DFT results

monoclinic ordered In₀.₂₅Ga₀.₂₅Al₀.₅Sb (space group Cm, monoclinic) by HSE06@PBE → calculated energy gap 0.92 eV
rhombohedral PbCdTe₂ (space group R3̄m, rhombohedral) by DFT-LDA → V/N 29.4 Å^3/atom